Computed values

We ran a photodiode's simulation (drift-diffusion, with HSE06's gap and carriers and r2SCAN's spectrum) on GeIn2N4Zn [I-42m] and found that its bandwidth-efficiency product is 0.00 GHz.
We ran r2SCAN+rVV10 on wurtz-stannite CdCu2Se4Si and found that its calculated VBM–CBM gap is 0.81 eV.
When a (100) slab of Ca3Cu4Zn4 [Immm] is calculated with r2SCAN, the work function Φ is 3.70 eV.
When MgNaSb [P4/nmm] is calculated with r2SCAN, the crystal density is 3.41 g/cc, the formation energy with respect to competing phases is -118 meV atom⁻¹ and the cohesive energy is 2.44 eV atom⁻¹.